Calculated properties

Calculations on trigonal VTe2 [#164] (+1.2% [1-100]/[0001] shear strain) with r2SCAN+SOC yield a maximum absolute local orbital moment of 0.023 μB.